Formula; Symmetry; Case; Method; Remark; Energy relative to the unstrained structure [meV atom⁻¹]; Uniaxial stress (+ tensile, − compressive) [GPa]
Bi2S2Te; C2/m; uniaxial strain ∥ [100]: +1.5%, transverse dimensions constant; rVV10; doubtful: it relaxed to a cell whose proportions differ from the given one's by over 8%; 1.576; 1.124